{"compound": "K2Cd(SeO4)2·2H2O", "space_group": "P-1", "method": "HSE06", "theoretical band gap [eV]": 5.22}
{"compound": "MgO8Pb2Pu", "space_group": "Cmmm", "method": "HSE06", "theoretical band gap [eV]": 2.65}